Task: estimate the optB88-vdW//rev-vdW-DF2 result for Mo(N(CH3)2)4* → Mo(CH3NCH2)(N(CH3)2)3* + H* on Al-precovered Mo(110) (14.3 Al/nm²) (slab cell with a surface area of 1.75 nm²) (remark: the same calculation in rev-vdW-DF2 missed its lab check on clean surfaces' barriers; the barrier may be too high, as the path starts above the reactants' lowest state).
Answer: forward activation barrier from the adsorbed reactant 0.89 eV and transition-state energy referenced to the vapour-phase reactant -0.25 eV

Q: What does ωB97M(2) with measured sublimation enthalpies and rev-vdW-DF2's formation energy of the solid give for the reaction Co(iPr-dad)2(g) + AlH(CH3)2(g) → CoAl(s) + 14/3 CH3CCH(g) + 4 HCN(g) + 49/6 H2(g) (iPr-dad: 1,4-diisopropyl-1,4-diazabutadiene) (remark: the same calculation in ωB97M-V missed its lab check)?
A: The reaction enthalpy at 298 K is 13.84 eV.

Task: estimate the r2SCAN on HSE06 geometries result for Au on Si's site in zinc-blende SiGe in F-43m (an ordered alloy, charge +1, spin 1, about C1 symmetry, nucleus: Si with 4 Ge at 2.39 to 2.40 Å, 3.96 Å from the atom with the most spin) (remark: the ground state is unsure).
Answer: Voronoi atomic spin population ρ 0.037 electrons

Task: estimate the PBEsol result for brittle cleavage on a (0001) plane containing an interstitial helium layer in Co in P63/mmc (4.78 He atoms/nm² (1 per 4 primitive surface cells), charge-neutral supercell, cleaved between atomic layers 1.98 Å apart) (remark: not checked against measurements).
Answer: rigid ΔW_sep per He atom (doped minus pure crystal) -2.09 eV, maximum traction under rigid separation 24.4 GPa and relative change in peak traction with respect to the pure crystal -32.8 %

Q: What does ωB97X-D3(BJ) give for the gas-phase reaction PtCl2(CO)2 + CH3CH2OH → Pt(CH3CH2O)Cl(CO)2 + HCl?
A: The distance between the Pt and Cl atoms of the reacting bond in the first reactant is 2.28 Å, the Mayer bond order of the reacting Pt-Cl bond in the first reactant is 0.81, the Hirshfeld partial charge on the Pt atom of the first reactant is 0.33 e, the length of the hydrogen–oxygen bond that reacts in the second reactant is 0.96 Å and the Mayer bond index for the H-O bond that reacts in the second reactant is 0.98.

Task: estimate the r2SCAN+rVV10 result for the reaction B2H6(g) → BH3* + BH3(g) (dissociative adsorption) at the two atoms of one dimer (bare Si and bare Si) on otherwise H-covered Si0.25Ge0.75(001)-2×1, strained to the lattice of Si (−3.0%) (2.36 nm² cell) (remark: one random arrangement of the alloy).
Answer: product-state bond length of the newly formed B–Si bond 2.26 Å

Task: estimate the LAK on r2SCAN geometries result for an O atom (bonded to 1 In and 2 Ga at 1.81 to 2.15 Å) in amorphous phase of In-Ga-Zn-O with 1:4:1 cation stoichiometry (defect-free, melt-quenched sample 6) (remark: such values missed their lab check; a learned potential made the glass).
Answer: ¹⁷O C_Q 4.93 MHz

Task: estimate the optB88-vdW//rev-vdW-DF2 result for the H-elimination step cyclo[C(CHCH3)CH(O)CHCHCH]* → cyclo[C(CHCH2)CH(O)CHCHCH]* + H* on an Rh(100) slab (remark: not checked against measurements).
Answer: energy of reaction with all species adsorbed separately -0.28 eV

Q: What does r2SCAN+rVV10 give for an isolated slab with 6 metal-atom layers built from bulk ferroelectric Pca21 Hf0.5Zr0.5O2 in the (001) orientation (polar axis c, Hf and Zr in alternating planes, 1×2 cell, with 2 OH⁻ on the positive face and 2 H⁺ on the negative face, doped with 1 Zn for Hf and 1 O vacancy per 53 Å² cell, dopants in the middle layers) (remark: not checked against measurements; the doped film is only metastable; sensitive to the arrangement of H; the k-mesh can miss a band edge)?
A: The ionization potential E_vac − E_VBM at the positively polarized surface is 6.31 eV, the IE of the P⁻ face is 5.68 eV, the electron affinity (EA) on the face with positive polarisation charge is 2.63 eV, the depth of the conduction band minimum below the vacuum level of the negative polar face is 2.00 eV and the calculated band gap Eg (counting any surface states) is 3.68 eV.

Task: estimate the optB88-vdW//rev-vdW-DF2 result for cyclo[CCHCHCHCH] coadsorbed with 5.5 preadsorbed O atoms per nm² on Ir(211) (slab cell with a surface area of 1.09 nm²) (remark: the same calculation in rev-vdW-DF2 missed its lab check on clean surfaces).
Answer: formation energy ΔEf with respect to gaseous CH4 and H2 5.05 eV and change in adsorption energy relative to the clean surface (positive = weaker binding) 0.81 eV

Q: What does r2SCAN+rVV10 in VASP give for HNMe2 adsorbed on fluorinated anatase TiO2(001), with 4.7 terminal F per nm² (coverage 0.78 × 10¹⁴ cm⁻², molecular state) (remark: not checked against measurements; the real surface's reconstruction is left out)?
A: The adsorption energy, negative when adsorption is favourable is -1.63 eV.

Task: estimate the r2SCAN ΔSCF on r2SCAN+rVV10 geometries result for an O atom (in C4H10AlO3; bonded to H and O; donating an H bond to O) of the adsorbed product of the step O-AlEt2* + O3 → O-AlEt(CH2CH2-OOOH)* (earlier: AlEt3 monomer binds at O-H and loses Et as C2H6) on silanol-terminated SiO2 (α-cristobalite, (101) face) with 4.9 single ≡Si–OH sites per nm² (surface concentration Γ = 0.61 nm⁻²) (remark: not checked against measurements; the product may have lower forms; less sure, as electrons probably drifted into a level that the hole pulls down).
Answer: O 1s BE shift (reference: O attached to O in O3 vapor) -2.81 eV and final-state relaxation contribution to the O 1s chemical shift referenced to O bonded to O in the free O3 molecule -1.48 eV

Task: estimate the HSE06 ΔSCF result for an O atom (bonded to 3 Si at 1.73 to 1.96 Å; 0.4 Å from the defect's centre; 1.1 Å into the 4H-SiC from the interface) at a C vacancy (charge 0; 0.8 Å into the 4H-SiC from the interface) in a stack of SiO2/4H-SiC(11-20) (remark: atoms' shifts narrowly missed their lab check; one small model of the interface; atoms move off their sites; includes this model's interface dipole).
Answer: O 1s core-electron binding energy shift (ΔCEBE), zeroed at the interior average of the amorphous SiO2 film without the defect 0.24 eV

Q: What does HSE06 on r2SCAN geometries give for an O atom (bonded to 3 Ga; 3.20 Å from the defect) at an O vacancy (charge 0; the missing O was bonded to 3 Ga; nearest metals Ga at 1.4 Å, Ga at 1.7 Å, Ga at 2.3 Å, Ga at 3.0 Å and Ga at 3.6 Å) in Ga2O3 (amorphous) (remark: such values missed their lab check; a learned potential made the glass)?
A: The ¹⁷O C_Q is 5.23 MHz.

Task: estimate the HSE06 result for the F_{O}-N_{O} associate in zircon (ZrSiO4) (q = +1, S = 1/2, approximate Cs symmetry).
Answer: N↑ − N↓ summed over all F atoms 0.00 electrons, N↑ − N↓ summed over all N atoms 0.87 electrons, N↑ − N↓ summed over all O atoms 0.13 electrons, N↑ − N↓ summed over all Si atoms 0.01 electrons and N↑ − N↓ summed over all Zr atoms -0.02 electrons

Q: What does r2SCAN with semicore states give for an O atom (bonded to 3 In and 1 Zn at 2.04 to 2.24 Å) in amorphous In-Zn mixed oxide with a molar In-to-Zn ratio of 2:1 (defect-free, melt-quenched sample 3) (remark: such values missed their lab check; a learned potential made the glass)?
A: The ¹⁷O C_Q is -1.30 MHz.